DFT results

ZnGa2Se2S2 in P1
functional: r²SCAN
electric field gradient Vzz at Zn: 1.00 ×10²¹ V/m²
asymmetry parameter η of the Zn EFG tensor: 0.26
size of the Zn NMR quadrupolar coupling CQ: 2.96 MHz
Zn NQR frequency ν_NQR (highest line): 0.877 MHz

strontium copper tungstate in No. 139
functional: r²SCAN+U
electric field gradient Vzz at Sr: 0.81 ×10²¹ V/m²
asymmetry parameter η of the Sr EFG tensor: 0.00
size of the Sr NMR quadrupolar coupling CQ: 5.96 MHz
Sr NQR frequency ν_NQR (highest line): 0.993 MHz
electric field gradient Vzz at Cu: -21.8 ×10²¹ V/m²
asymmetry parameter η of the Cu EFG tensor: 0.00

KCeVO5 (potassium cerium vanadium oxide) in No. 15
functional: r²SCAN
electric field gradient Vzz at V: 1.04 ×10²¹ V/m²
asymmetry parameter η of the V EFG tensor: 0.91
size of the V NMR quadrupolar coupling CQ: 1.31 MHz
V NQR frequency ν_NQR (highest line): 0.255 MHz

cubic Laves phase LaOs2
functional: r²SCAN
electric field gradient Vzz at La: 0.00 ×10²¹ V/m²

KPt4B4 (potassium platinum boride) in No. 87
functional: r²SCAN
electric field gradient Vzz at K: 1.50 ×10²¹ V/m²
asymmetry parameter η of the K EFG tensor: 0.00
size of the K NMR quadrupolar coupling CQ: 2.18 MHz
K NQR frequency ν_NQR (highest line): 1.09 MHz
electric field gradient Vzz at B: 1.14 ×10²¹ V/m²
asymmetry parameter η of the B EFG tensor: 0.95

C2H5N9O in No. 14
functional: r²SCAN+rVV10
electric field gradient Vzz at O: -13.2 ×10²¹ V/m²
asymmetry parameter η of the O EFG tensor: 0.79
size of the O NMR quadrupolar coupling CQ: 8.15 MHz
O NQR frequency ν_NQR (highest line): 2.23 MHz

LuAgOTe in P4/nmm
functional: r²SCAN
electric field gradient Vzz at Ag: -1.03 ×10²¹ V/m²
asymmetry parameter η of the Ag EFG tensor: 0.00
electric field gradient Vzz at Lu: 23.7 ×10²¹ V/m²
asymmetry parameter η of the Lu EFG tensor: 0.00
size of the Lu NMR quadrupolar coupling CQ: 1998 MHz
Lu NQR frequency ν_NQR (highest line): 428 MHz

Nb-W-Cr compound Nb2WCr in No. 123
functional: r²SCAN
electric field gradient Vzz at Cr: 0.89 ×10²¹ V/m²
asymmetry parameter η of the Cr EFG tensor: 0.00
size of the Cr NMR quadrupolar coupling CQ: 3.23 MHz
Cr NQR frequency ν_NQR (highest line): 1.61 MHz